Calculated properties

Calculations on a W substitutional on Hf (WHf) (6-fold site) in Hf3Co4Ge4 (C2/m, #12) (1-in-9 replacement) with DFT (PBEsol) yield a substitution energy of 2.7 eV.

With DFT-LDA, we obtain for Nb3Te5Se (Cm) a formation energy of -0.5 eV per atom.

With hybrid DFT (HSE06), we obtain for the neutral O vacancy (VO) (2-fold site) in magnesium oxalate (MgC2O4) (P2_1/c, #14) (periodic cell with 28 atoms) a calculated gap between filled and empty levels of 3.418 eV.

Calculations on a (10-10)-oriented surface of CaY2Cu6 (P6/mmm, #191) (film thickness 18.8 Å) with SG4 yield a work function of 3.5 eV.

Calculations on La2AgSi2 (C2/m) with PET-OMAD-S (machine-learned potential) (remark: without LO-TO splitting) yield a highest zone-center phonon frequency of 381 cm⁻¹.

Calculations on Y2NO (R-3m, #166) with DFT (r2SCAN) yield a formation energy of -2.6 eV per atom.

Calculations on an As substitutional on W (AsW) in D019 WCo3 (1-in-6 replacement) with DFT (PBEsol) yield a substitution energy of 0.7 eV.

With DFT (PBEsol), we obtain for ZnReF6 (R-3, #148) a volume of 13 Å³ per atom.